Simulation summary

| crystal | space group | system | expt. | functional | remark | result |
|---|---|---|---|---|---|---|
| ordered InAs0.875Sb0.125 | P-4m2, No. 115 | +3.6% biaxial strain in the (001) plane | - | r2SCAN+D3(BJ)-ATM | - | computed bandgap 0.00 eV |
| Mn2Ge | P63/mmc | spins alternating (11-20) planes | - | HSE12s | - | net magnetization 0.00 Bohr magnetons per atom |
| Cu6InGe | P4/mmm, No. 123 | - | - | HISS | - | mean atomic volume 13.4 Å³/atom |
| MgMnCu4Zn2 | P4/mmm, No. 123 | - | - | AM05 | - | net magnetization 0.00 Bohr magnetons per atom |
| SbAs3Se6 | P21/m | +0.8% uniaxial strain along [100] | - | r2SCAN+D3(BJ) | - | hole eff. mass (directional harmonic avg.) 0.518 mₑ; ΔE vs. the undeformed cell 0.131 meV atom⁻¹; axial stress under uniaxial loading (tensile positive) 0.227 GPa |
| Na3PO4 | I-42m, No. 121 | - | Na3PO4 (P-421c): formation enthalpy = -1920 kJ/mol (298 K) | SevenNet-0 (machine-learned potential) | - | formation enthalpy -2.20 eV atom⁻¹ |
| HfCr2N | Cm, No. 8 | - | - | DFT-LDA | doubtful: the result may owe much to the strain of another method's geometry | density of states within about 0.4 eV of the Fermi energy 1.037 states/eV per atom |
| UHf2O6 | C2/m, No. 12 | - | - | r2SCAN meta-GGA | - | max. atomic spin moment ms 1.999 μB |
| FeCoCd | P3m1, No. 156 | - | - | PET-OMat-S (machine-learned potential) | without LO-TO splitting | highest Γ-point phonon frequency 240 cm⁻¹ |
| SrHOCl | P63mc, No. 186 | - | - | r2SCAN meta-GGA | - | computed lowest direct bandgap 5.703 eV |
| C14H16Cu2N8S4 | P-1, No. 2 | at 2 GPa | - | r2SCAN+D3(BJ) | - | net magnetization 0.05 Bohr magnetons per atom |
| CIP | Pmmn | - | - | rev-vdW-DF2 | - | mean atomic volume 31.5 Å³/atom |